First-principles data

When tungsten substituting for tantalum (WTa) in Ta2Zr3C5 in No. 12 (on 1 of 6 sublattice sites) is calculated with optB88-vdW, the electronic density of states near the Fermi level (within about 0.4 eV) is 0.281 states/eV per atom.
We ran DFT-HSE06 on NiSrTeO6 in No. 149 and found that its CBM effective mass is 2.11 m_0.
We ran DFT-PBEsol on a neutral N vacancy in MgRh2NiN in P4/mmm (30-atom cell) and found that its electronic density of states near the Fermi level (within about 0.4 eV) is 0.745 states/eV per atom.
When the (001) surface plane of rubidium tin trichloride in No. 11 (film thickness 7.8 Å) is calculated with DFT-HSE06, the calculated E_gap is 4.77 eV.
We ran DFT-PBEsol on the (10-10) surface plane of Co3Y2Ge in No. 194 (film thickness 9.0 Å) and found that its electronic density of states near the Fermi level (within about 0.2 eV) is 1.281 states/eV per atom, its spin polarization near EF is -29.15 % and its maximum site-projected spin moment is 1.028 μ_B.
When RuIrO4 in I41md is calculated with HISS, the electronic density of states near the Fermi level (within about 0.4 eV) is 0.289 states/eV per atom and the excess enthalpy over a mechanical mixture of P42/mnm RuO2 and P42/mnm IrO2 is -1.927 meV atom⁻¹.
We ran PBEsol+DMFT on V3Se4 in P63/m and found that its largest screened d-shell local moment in the paramagnetic phase is 0.577 μ_B, its largest instantaneous d-shell magnetic moment is 1.947 μ_B and its m*/m_band is 1.643.
We ran SG4 on tellurium substituting for sulfur (TeS) (site 2 of 2) in ordered CuBS1.5Se0.5 in No. 5 (on 1 of 12 sublattice sites) and found that its calculated maximum gap around the Fermi energy is 1.259 eV and its calculated energy gap between occupied and unoccupied states is 1.259 eV.
When Al2Mo5Ti in No. 115 is calculated with DFT-r2SCAN, the cell length a is 4.974 angstrom and the c lattice constant is 4.930 angstrom.
We ran DFT-r2SCAN on lead substituting for gallium (PbGa) in GaCo2Y2 in No. 12 (on 1 of 6 sublattice sites) and found that its electronic density of states near the Fermi level (within about 0.4 eV) is 0.703 states/eV per atom, its spin polarization near EF is -22.73 % and its maximum site-projected spin moment is 1.354 μ_B.
We ran PBEsol+DMFT on indium substituting for zinc (InZn) in MnZn2AgS4 in No. 121 (on 1 of 8 sublattice sites) and found that its largest screened d-shell local moment in the paramagnetic phase is 4.291 μ_B and its largest instantaneous d-shell magnetic moment is 4.370 μ_B.
When PtV3Zr2 in No. 194 is calculated with WC, the electronic density of states near the Fermi level (within about 0.4 eV) is 1.039 states/eV per atom.
We ran DFT (LDA) on AlCu3Ti2 in No. 194 and found that its electronic density of states near the Fermi level (within about 0.4 eV) is 0.990 states/eV per atom, its spin polarization near EF is 17.84 % and its maximum site-projected spin moment is 1.044 μ_B.
We ran DFT (LDA) on indium substituting for cobalt (InCo) in defect chalcopyrite cobalt thiogallate (12.5% In substitution) and found that its net spin magnetisation per cell is 20 μ_B and its maximum site-projected spin moment is 2.049 μ_B.
When boron substituting for carbon (BC) in CoHgC4N4S4 in No. 82 (25% B substitution) is calculated with DFT-HSE06 (remark: doubtful), the calculated maximum gap around the Fermi energy is 1.412 eV.
We ran DFT-r2SCAN on a (010)-oriented film of Mo2WNb3 (thickness ≈ 8 Å, indexed as {100} in the underlying tetragonal cell, Ta substituted for the outermost Mo) and found that its electronic density of states near the Fermi level (within about 0.2 eV) is 0.935 states/eV per atom.